First-principles data

## Ca₂Ir₂AlSi [P4mm]
PBEsol results
formation energy: -0.72 eV atom⁻¹

## TiMo₂Se₆ [P3m1]
rVV10 results
formation energy: -0.70 eV atom⁻¹

## TiZn₂Sb [P4/mmm]
r²SCAN+SOC results
formation energy: -0.10 eV atom⁻¹

## V3Co [Pm-3n]
HSE06 results
remark: doubtful: it includes the strain energy of another functional's geometry
formation energy: -0.06 eV atom⁻¹